Computed values

* reaction 1/2 [RhCl(CO)2]2(g) + 2 AlI3(g) → RhAl(s) + AlClI2(g) + 2 CO(g) + 2 I2(g): RPBE//rev-vdW-DF2 (remark: this method missed its lab check, putting depositions too far uphill) reaction free energy at 300 °C with each gas at 1 bar 0.36 eV, reaction free energy at 400 °C with each gas at 1 bar 0.05 eV